{"formula": "AuBi2Sb", "sg": "R-3m", "case": "(10-10) surface, 7.4 Å film", "xc": "DFT (PBEsol)", "surface formation energy [J/m^2]": 0.48}
{"formula": "Ca₂MgSbBi", "sg": "Cmc2₁", "xc": "TPSS", "computed maximum bandgap in the neighbourhood of the Fermi energy [eV]": 0.416, "computed E_gap (HOMO-LUMO) [eV]": 0.416}